First-principles data

klockmannite cupric selenide (#194), uniaxially strained by +0.8% along [0001] | optB88-vdW | density of states within about 0.4 eV of the Fermi level 0.329 states/eV per atom
Ta3V8W intermetallic (#160), +2.4% (0001) biaxial strain | LAK | density of states within about 0.4 eV of the Fermi level 0.734 states/eV per atom
BaCo2AsPO8 (#146) | DFT-PBE (remark: doubtful) | density of states within about 0.4 eV of the Fermi level 0.327 states/eV per atom | spin polarisation near the Fermi level -99.59 %
TaSiC2 (#156), P3m1 ordering, 12% unlike pairs | DFT-PBEsol | density of states within about 0.4 eV of the Fermi level 0.225 states/eV per atom | energy relative to the P63mc order -130.0 meV/atom